| Compound | Space group | Case | measured | Functional | Remark | Calculated band gap [eV] |
|---|---|---|---|---|---|---|
| HoPt3 | Pm-3m, #221 | - | - | DFT-PBE | 4f levels left out | 0.00 |
| MgZrF6 | Fm-3m | - | - | DFT-PBEsol | - | 6.94 |
| CsKP2Pt | Cmcm, #63 | - | - | DFT-r2SCAN | - | 1.11 |
| CrLiTe3V | R-3, #148 | - | - | r²SCAN+rVV10 | - | 0.22 |
| Cl2Te2WZn | P3m1, #156 | - | - | DFT-HSE06 | - | 1.45 |
| LiO3 | Imm2 | - | - | DFT-HSE06 | - | 3.14 |
| NdO3Sm | Cmc21, #36 | - | - | DFT-HSE06 | 4f levels left out | 4.35 |
| Br2InRe3Te4 | C2/m, #12 | - | - | DFT-HSE06 | - | 1.40 |
| Li2MgO4Ti | P4122, #91 | - | - | DFT-HSE06 | - | 5.02 |
| Cu2O2Sr | I41/amd, #141 | - | band gap 3.3 eV (298 K) | DFT-HSE06 | - | 3.19 |
| LaLiSi | P63/mmc, #194 | - | - | DFT-r2SCAN | - | 0.00 |
| Ba2Ge5S12 | P1, #1 | - | - | HSEsol | - | 2.74 |
| GeSe3Ti | P-1, #2 | - | - | r²SCAN+rVV10 | - | 0.27 |
| B2O6Tl2Zr | R-3, #148 | nonmagnetic calculation | - | r²SCAN+rVV10 | - | 3.68 |
| GeLi2O6W | C2, #5 | - | - | DFT-r2SCAN | - | 3.07 |
| AlBrO | Pca21, #29 | - | - | DFT-PBE | - | 3.03 |
| Al2Ca4Fe2O11 | I4/m, #87 | - | - | DFT-r2SCAN | - | 1.53 |
| S2SeZr | P21/m, #11 | - | - | DD-r²SCANH with spin-orbit coupling | - | 1.52 |
| O8Re2V | P-3m1, #164 | - | - | DFT-HSE06 | - | 1.46 |
| LiLuO2 | R-3m | - | - | DD-r²SCANH with spin-orbit coupling | - | 7.36 |
| LiTmO2 | I41/amd | - | - | DFT-r2SCAN | 4f levels left out | 5.22 |
| Cs2NaSe2 | I4/mmm, #139 | - | - | DFT-PBE | - | 1.18 |
| NiO6PbSe2 | Cmc21, #36 | - | - | r²SCAN+U | - | 3.76 |
| CeInRh2 | Fm-3m, #225 | - | - | DFT-PBE | - | 0.00 |